formula & symmetry & system & functional & remark & result \\
\hline
tetragonal Ag₄CuIn & P4/mmm & (110) slab, slab thickness = 6.3 Å & optPBE-vdW & doubtful & density of states within about 0.2 eV of the Fermi energy 0.502 states/eV per atom \\
cubic ScZrRh₂ & Fm3̄m & (110) slab, slab thickness = 9.1 Å & r2SCAN & - & density of states within about 0.2 eV of the Fermi energy 0.500 states/eV per atom \\
HfZrCoNi & Amm2 & (110) surface, 3.8 Å film & HSE06 & - & density of states within about 0.2 eV of the Fermi energy 0.647 states/eV per atom \\
Hf2ZrTiN4 & P3m1 & (11-20) surface, 7.7 Å film & SOGGA & - & density of states within about 0.2 eV of the Fermi energy 0.552 states/eV per atom \\
tetragonal ThNiSi & I4₁md & (110) slab, slab thickness = 10.0 Å & PBEsol & - & density of states within about 0.2 eV of the Fermi energy 0.969 states/eV per atom \\
hexagonal V₄AuSiC₂ & P6̄m2 & (112̄0) slab, slab thickness = 4.4 Å & r²SCAN+SOC & - & density of states within about 0.2 eV of the Fermi energy 0.567 states/eV per atom \\
orthorhombic RuB & Immm & (100) slab, slab thickness = 4.3 Å & PBEsol & - & density of states within about 0.2 eV of the Fermi energy 0.691 states/eV per atom \\
GaGe2Bi & I-42d & (110) surface, 6.4 Å film & HSE06 & doubtful & density of states within about 0.2 eV of the Fermi energy 0.217 states/eV per atom \\
HfPd5Cu2 & I4/mmm & (100) surface, 6.0 Å film & HSE06 & - & density of states within about 0.2 eV of the Fermi energy 0.263 states/eV per atom \\
monoclinic VSCl & C2/m & atomically thin sheet, 2 ML & LDA & - & density of states within about 0.2 eV of the Fermi energy 0.923 states/eV per atom; spin polarization around the Fermi energy 15.97 %; highest spin magnetic moment among all atomic sites 1.481 Bohr magnetons \\
rhombohedral TaCoNiSi₃ & R3m & (112̄0) slab, slab thickness = 7.7 Å & HSE06 & - & density of states within about 0.2 eV of the Fermi energy 0.228 states/eV per atom \\
In3Ga2Te5 & I4/mmm & (110) surface, 12.1 Å film & v2-sregTM & - & density of states within about 0.2 eV of the Fermi energy 0.391 states/eV per atom \\